- carbon-bridged OSG (SiCOH) with bridging CH2:O = 1:3 (model Si32C16O48H32), reaction Si-O + CH3OH → Si-OCH3 + H-O of one molecule with one Si-O bond, scission of a representative 1.62 Å bond, with 4 O around the attacked silicon and 2 Si subtending 128° at the leaving oxygen: transition-state theory on r²SCAN+rVV10 (remark: not checked against measurements; the glass is a bond-switching model; rough, as the saddle's unstable mode wasn't resolved; no tunnelling or back reaction) log10 of the frequency factor in s⁻¹ at 900 °C, zero-point term included 11.0
- a-SiOCN (11 at.% H, Si40O40N18C10H14 supercell), reaction Si-O + CH3OH → Si-OCH3 + H-O of one molecule with one Si-O bond, local geometry of one site selected for a low transition state: Si–O 1.63 Å, Si–O–Si 156°, 4 O nearest neighbours at the attacked Si, 2 Si at the leaving O: transition-state theory on r²SCAN+rVV10 (remark: not checked against measurements; the glass is a bond-switching model; no tunnelling or back reaction) log10 of the frequency factor in s⁻¹ at 900 °C, zero-point term included 11.4
- amorphous As2Se3 network, reaction As-Se + H2 → As-H + H-Se of one molecule with one As-Se bond, site selected for a low-lying product state, As–Se distance 2.52 Å, first shell of 3 Se for the attacked As and 2 As for the leaving Se, As–Se–As = 87°: transition-state theory on r²SCAN+rVV10 (remark: not checked against measurements; a learned potential made the glass; no tunnelling or back reaction) log10 of the frequency factor in s⁻¹ at 900 °C, zero-point term included 11.8
- borophosphosilicate glass with three B and two P to 14 Si (modelled as Si28B6P4O75), reaction P=O + HCl → P(Cl)-OH of one molecule with one P=O bond, at one 1.45 Å bond picked for a low transition state and for a low product, with the attacked P bonded to 4 O, and the double bond's O to 1 P: transition-state theory on r²SCAN+rVV10 (remark: not checked against measurements; the glass is a bond-switching model; no tunnelling or back reaction) log10 of the frequency factor in s⁻¹ at 25 °C, zero-point term included 11.5, log₁₀ k (k in s⁻¹, from the reactant complex, 400 °C) 3.6, reaction rate per bond at 400 °C in equilibrium with a gas reservoir at 1 bar (log10 of the value in s⁻¹) 0.6, log10 of the frequency factor in s⁻¹ at 400 °C, zero-point term included 12.3, log₁₀ k (k in s⁻¹, from the reactant complex, 900 °C) 7.6, reaction rate per bond at 900 °C in equilibrium with a gas reservoir at 1 bar (log10 of the value in s⁻¹) 2.9
- amorphous GeO2, reaction Ge-O + HCl → Ge-Cl + H-O of one molecule with one Ge-O bond, at one 1.75 Å bond picked as typical, with the attacked Ge bonded to 4 O, and the leaving O to 2 Ge at an angle of 126° to the bond: transition-state theory on r²SCAN+rVV10 (remark: not checked against measurements; a learned potential made the glass; the highest of 2 saddles; no tunnelling or back reaction) log10 of the frequency factor in s⁻¹ at 25 °C, zero-point term included 12.4, log₁₀ k (k in s⁻¹, from the reactant complex, 400 °C) 4.6, reaction rate per bond at 400 °C in equilibrium with a gas reservoir at 1 bar (log10 of the value in s⁻¹) 0.1, log10 of the frequency factor in s⁻¹ at 400 °C, zero-point term included 12.2, log₁₀ k (k in s⁻¹, from the reactant complex, 900 °C) 7.7, reaction rate per bond at 900 °C in equilibrium with a gas reservoir at 1 bar (log10 of the value in s⁻¹) 2.4
- amorphous silicon nitride with excess silicon and 13 at.% incorporated H (SiN:H, simulated as Si52N56H16), reaction Si-H + NH3 → Si-NH2 + H2 of one molecule with one Si-H bond, at one 1.48 Å bond picked as typical, with the attacked Si bonded to H at 1.48, N at 1.75, N at 1.77 and Si at 2.41 Å, and the leaving H to 1 Si: transition-state theory on r²SCAN+rVV10 (remark: not checked against measurements; the glass is a bond-switching model; other bonds change too; includes the molecule's move from another atom, where it may react more easily; no tunnelling or back reaction) log10 of the frequency factor in s⁻¹ at 25 °C, zero-point term included 16.2, log₁₀ k (k in s⁻¹, from the reactant complex, 400 °C) -0.8, log10 of the frequency factor in s⁻¹ at 400 °C, zero-point term included 14.7, log₁₀ k (k in s⁻¹, from the reactant complex, 900 °C) 5.4, log10 of the frequency factor in s⁻¹ at 900 °C, zero-point term included 14.3
- organosilicate glass (SiCOH) with one methyl group to each Si (modelled as Si22C22O33H66), reaction Si-CH3 + CH3OH → Si-OCH3 + CH4 of one molecule with one Si-CH3 bond, at one 1.85 Å bond picked for a low product, with the attacked Si bonded to 3 O and 1 C, and the leaving C to 3 H and 1 Si at angles of 111°, 111° and 112° to the bond: transition-state theory on r²SCAN+rVV10 (remark: not checked against measurements; the glass is a bond-switching model; no tunnelling or back reaction) log10 of the frequency factor in s⁻¹ at 25 °C, zero-point term included 14.2, log₁₀ k (k in s⁻¹, from the reactant complex, 400 °C) 0.9, reaction rate per bond at 400 °C in equilibrium with a gas reservoir at 1 bar (log10 of the value in s⁻¹) -7.4, log10 of the frequency factor in s⁻¹ at 400 °C, zero-point term included 13.0, log₁₀ k (k in s⁻¹, from the reactant complex, 900 °C) 5.7, reaction rate per bond at 900 °C in equilibrium with a gas reservoir at 1 bar (log10 of the value in s⁻¹) -2.2
- organosilicate glass (SiCOH) with CH3/Si = 1/3 (Si30C10O55H30 model), reaction Si-CH3 + HBr → Si-Br + CH4 of one molecule with one Si-CH3 bond, a single 1.84 Å bond, picked for its low product energy, between the attacked Si (bound to 3 O, 1 C) and the leaving C (bound to 3 H, 1 Si, angles to the bond 111°, 111°, 111°): transition-state theory on r²SCAN+rVV10 (remark: not checked against measurements; the glass is a bond-switching model; no tunnelling or back reaction) log10 of the frequency factor in s⁻¹ at 25 °C, zero-point term included 11.2, log₁₀ k (k in s⁻¹, from the reactant complex, 400 °C) -3.8, reaction rate per bond at 400 °C in equilibrium with a gas reservoir at 1 bar (log10 of the value in s⁻¹) -7.6, log10 of the frequency factor in s⁻¹ at 400 °C, zero-point term included 11.5, log₁₀ k (k in s⁻¹, from the reactant complex, 900 °C) 2.8, reaction rate per bond at 900 °C in equilibrium with a gas reservoir at 1 bar (log10 of the value in s⁻¹) -2.1
- amorphous ZrSiO4 network, reaction Si-O + NH3 → Si-NH2 + H-O of one molecule with one Si-O bond, at one 1.67 Å bond chosen for a low-energy saddle point, where the Si under attack has 4 O neighbours and the leaving O has 1 Si and 2 Zr, its other bonds lying at 98° and 105° to this one: transition-state theory on r²SCAN+rVV10 (remark: not checked against measurements; a learned potential made the glass; other bonds change too; includes the molecule's move from another atom, where it may react more easily; a higher saddle may lie on the way; no tunnelling or back reaction) log10 of the frequency factor in s⁻¹ at 25 °C, zero-point term included 15.4, log10 of the frequency factor in s⁻¹ at 400 °C, zero-point term included 14.1, log10 of the frequency factor in s⁻¹ at 900 °C, zero-point term included 13.7
- porous OSG (SiCOH) network of composition Si27C18O45H54 with three Si atoms for every two methyl groups, reaction Si-CH3 + CH3OH → Si-OCH3 + CH4 of one molecule with one Si-CH3 bond, one bond chosen for a low TS, 1.84 Å long, coordination 3 O + 1 C at the attacked Si and 3 H + 1 Si at the leaving C, angles to the bond at that C 110°, 111°, 111°: transition-state theory on r²SCAN+rVV10 (remark: not checked against measurements; the glass is a bond-switching model; no tunnelling or back reaction) log10 of the frequency factor in s⁻¹ at 900 °C, zero-point term included 12.3
- amorphous SiBCN with 8% H (modelled as Si28B24N54C8H10), reaction B-C + CH3OH → B-OCH3 + H-C of one molecule with one B-C bond, at one 1.55 Å bond picked as typical, with the attacked B bonded to 2 N and 1 C, and the leaving C to 2 B and 2 Si at angles of 99°, 111° and 118° to the bond: transition-state theory on r²SCAN+rVV10 (remark: not checked against measurements; the glass is a bond-switching model; no tunnelling or back reaction) log10 of the frequency factor in s⁻¹ at 25 °C, zero-point term included 14.1, log10 of the frequency factor in s⁻¹ at 400 °C, zero-point term included 12.9, log10 of the frequency factor in s⁻¹ at 900 °C, zero-point term included 12.6
- hydrogenated amorphous silicon, with 10% H (modelled as H12Si108), reaction Si-H + HBr → Si-Br + H2 of one molecule with one Si-H bond, at one 1.5 Å bond picked for a low product, with the attacked Si bonded to 1 H and 3 Si, and the leaving H to 1 Si: transition-state theory on r²SCAN+rVV10 (remark: not checked against measurements; a learned potential made the glass; no tunnelling or back reaction) log10 of the frequency factor in s⁻¹ at 25 °C, zero-point term included 13.3, log₁₀ k (k in s⁻¹, from the reactant complex, 400 °C) 8.1, log10 of the frequency factor in s⁻¹ at 400 °C, zero-point term included 13.1, log₁₀ k (k in s⁻¹, from the reactant complex, 900 °C) 10.2, log10 of the frequency factor in s⁻¹ at 900 °C, zero-point term included 13.1
- amorphous Si4O5N2, reaction Si-O + HCl → Si-Cl + H-O of one molecule with one Si-O bond, at one 1.62 Å bond picked as typical, with the attacked Si bonded to 3 O and 1 N, and the leaving O to 2 Si at an angle of 124° to the bond: transition-state theory on r²SCAN+rVV10 (remark: not checked against measurements; a learned potential made the glass; the attacked bond doesn't fully break; no tunnelling or back reaction) log10 of the frequency factor in s⁻¹ at 900 °C, zero-point term included 12.6
- amorphous Si40O70 (SiOₓ, x = 1.75), reaction Si-Si + HBr → Si-Br + H-Si of one molecule with one Si-Si bond, one 2.3 Å bond taken for a low-energy product, attacked Si (3 O and 1 Si neighbours) and leaving Si (3 O and 1 Si neighbours at 110°, 110° and 111° to the bond): transition-state theory on r²SCAN+rVV10 (remark: not checked against measurements; the glass is a bond-switching model; other bonds change too; no tunnelling or back reaction) log10 of the frequency factor in s⁻¹ at 25 °C, zero-point term included 13.6, log₁₀ k (k in s⁻¹, from the reactant complex, 400 °C) 4.2, reaction rate per bond at 400 °C in equilibrium with a gas reservoir at 1 bar (log10 of the value in s⁻¹) -12.4, log10 of the frequency factor in s⁻¹ at 400 °C, zero-point term included 13.1, log₁₀ k (k in s⁻¹, from the reactant complex, 900 °C) 7.8, reaction rate per bond at 900 °C in equilibrium with a gas reservoir at 1 bar (log10 of the value in s⁻¹) -4.8
- amorphous ZrO2 network, reaction Zr-O + HBr → Zr-Br + H-O of one molecule with one Zr-O bond, representative scissile bond of 2.18 Å, attacked Zr center 7-fold coordinated by O, departing O 3-fold by Zr, angled 102° and 103° from that bond: transition-state theory on r²SCAN+rVV10 (remark: not checked against measurements; a learned potential made the glass; other bonds change too; the attacked bond doesn't fully break; no tunnelling or back reaction) log10 of the frequency factor in s⁻¹ at 25 °C, zero-point term included 13.0, log10 of the frequency factor in s⁻¹ at 400 °C, zero-point term included 12.9, log10 of the frequency factor in s⁻¹ at 900 °C, zero-point term included 12.8
- amorphous Na2Si2O5 network, reaction Si-O + HF → Si-F + H-O of one molecule with one Si-O bond, one scissile bond (1.57 Å, chosen for a low TS), attacked Si center bound to 4 O, leaving-group O to 1 Si and 3 Na at 94°, 99° and 127° to the scissile bond: transition-state theory on r²SCAN+rVV10 (remark: not checked against measurements; a learned potential made the glass; other bonds change too; includes the molecule's move from another atom, where it may react more easily; rough, as the saddle's unstable mode wasn't resolved; the attacked bond doesn't fully break; a higher saddle may lie on the way; no tunnelling or back reaction) log10 of the frequency factor in s⁻¹ at 25 °C, zero-point term included 12.3, log10 of the frequency factor in s⁻¹ at 400 °C, zero-point term included 12.5, log10 of the frequency factor in s⁻¹ at 900 °C, zero-point term included 12.7
- amorphous Si44O66 (SiOₓ, x = 1.5), reaction Si-O + NH3 → Si-NH2 + H-O of one molecule with one Si-O bond, scission of a representative 1.63 Å bond, with 4 O around the attacked silicon and 2 Si subtending 156° at the leaving oxygen: transition-state theory on r²SCAN+rVV10 (remark: not checked against measurements; the glass is a bond-switching model; no tunnelling or back reaction) log10 of the frequency factor in s⁻¹ at 25 °C, zero-point term included 12.3, log₁₀ k (k in s⁻¹, from the reactant complex, 400 °C) -3.7, reaction rate per bond at 400 °C in equilibrium with a gas reservoir at 1 bar (log10 of the value in s⁻¹) -8.4, log10 of the frequency factor in s⁻¹ at 400 °C, zero-point term included 11.7, log₁₀ k (k in s⁻¹, from the reactant complex, 900 °C) 2.6, reaction rate per bond at 900 °C in equilibrium with a gas reservoir at 1 bar (log10 of the value in s⁻¹) -2.8
- amorphous GeS2 network, reaction S-S + CH3OH → S-OCH3 + H-S of one molecule with one S-S bond, d(S–S) = 2.05 Å for a single typical bond, attacked S: 1 S, 1 Ge, leaving S: 1 S, 1 Ge, 93° to the bond: transition-state theory on r²SCAN+rVV10 (remark: not checked against measurements; a learned potential made the glass; the highest of 2 saddles; no tunnelling or back reaction) log10 of the frequency factor in s⁻¹ at 25 °C, zero-point term included 14.7, log₁₀ k (k in s⁻¹, from the reactant complex, 400 °C) -4.8, reaction rate per bond at 400 °C in equilibrium with a gas reservoir at 1 bar (log10 of the value in s⁻¹) -11.3, log10 of the frequency factor in s⁻¹ at 400 °C, zero-point term included 13.8, log₁₀ k (k in s⁻¹, from the reactant complex, 900 °C) 2.9, reaction rate per bond at 900 °C in equilibrium with a gas reservoir at 1 bar (log10 of the value in s⁻¹) -4.3